Q: What does r²SCAN on r²SCAN+rVV10 geometries give for a surface Ir atom (bonded to 9 Ir, and to Cl of the adsorbate; level with the adsorbate-free surface's top heavy atom; one of 4 alike) beside reacted SiCl4 (split into Cl3Si (on Ir) and Cl (on Ir)) on bare Ir(111) (coverage 0.98 per nm²) (remark: other products may be lower)?
A: The atoms-in-molecules (AIM) charge on Ir in the ground state is 0.05 e, the final-state Bader charge of Ir, including the core-hole charge is -0.11 e and the range (max − min) of Ir 4f7/2 shifts over like atoms in the initial-state approximation is 0.10 eV.